First-principles data

Within DFT-r2SCAN, Cr6MnCoSn4 [I4mm] (remark: doubtful: it includes the strain energy of another functional's geometry) is found to have an energy of mixing ΔE_mix (reference states: Cr3MnSn2 and Cr3CoSn2, both in space group P4mm) of -13.37 meV atom⁻¹.